crystal & case & theory & remark & result \\
\hline
clean (110) surface of tungsten & surface W atom (bonded to 10 W, and to Cl and P of the adsorbate; 0.1 Å above the adsorbate-free surface's top heavy atom) beside reacted PCl3 (split into P (on W) and 3 × Cl (on W)), θ = 0.88 nm⁻² & RPBE ΔSCF on r2SCAN+rVV10 geometries & its lab check passed, but had no case like this; other products may be lower & W 4f7/2 BE (vs. E$_F$, one-point calibration to experiment) 31.44 eV; W 4f7/2 binding energy shift relative to the substrate peak 0.05 eV \\
orthorhombic Hf0.5Zr0.5O2 between W(001) electrodes with 6.0 more O per nm² & W atom (bonded to 2 O at 2.08 to 2.11 Å and 8 W at 2.74 to 3.40 Å; 2.4 Å from the defect's centre; in the electrode's outer plane that the polarization points towards) at an O vacancy (2.1 Å into the orthorhombic Hf0.5Zr0.5O2 from the electrode's outer plane that the polarization points towards) in a stack & LAK ΔSCF on r2SCAN geometries & atoms' shifts narrowly missed their lab check; one small model of the interface; the stack has a lower, rebuilt form & Fermi-level-referenced W 4f7/2 binding energy (calibrated with one measured line) 31.44 eV; W 4f core-electron binding energy (CEBE) minus its mean inside the electrode without the defect 0.40 eV \\
F-terminated amorphous HfO$_2$ (6.7 F nm⁻²) & W atom (bonded to 6 F, and to O of the surface) of intact adsorbed WF6, θ = 0.84 nm⁻² & HSE06 ΔSCF on r2SCAN+rVV10 geometries & its lab check passed, but had no case like this; one small patch, and a learned potential made the glass; the surface is metastable, as it has a lower form; its calibration, in a metal, may not carry over; a bond of the surface opens; less sure, as electrons probably drifted into a level that the hole pulls down; functionals disagree widely; less sure for a transition metal in a compound & W 4f7/2 BE (vs. E$_{vac}$ of the adsorbate-free surface, one-point calibration to experiment) 43.35 eV \\